Computed values

* IrB2 (iridium diboride) (space group #59): r2SCAN (remark: In frozen waves, with the same functional and other k-points, the mode nearest to the one at 77 cm⁻¹ lies at 62, so that frequency is doubtful) Δa/a (%) per 1% ΔV/V 0.48, percentage b-axis strain at 1% volumetric strain 0.28, axial strain εc (%) at a volume strain of 1% 0.24
* Ba1 Bi6 O20 P4 (space group #2): r2SCAN Δa/a (%) per 1% ΔV/V 0.32, percentage b-axis strain at 1% volumetric strain 0.36, axial strain εc (%) at a volume strain of 1% 0.33
* Ge4 Li4 Sm3 (space group #71): r2SCAN Δa/a (%) per 1% ΔV/V 0.26, percentage b-axis strain at 1% volumetric strain 0.44, axial strain εc (%) at a volume strain of 1% 0.31
* Mn1 Pd4 (space group #87): r2SCAN Δa/a (%) per 1% ΔV/V 0.33, axial strain εc (%) at a volume strain of 1% 0.33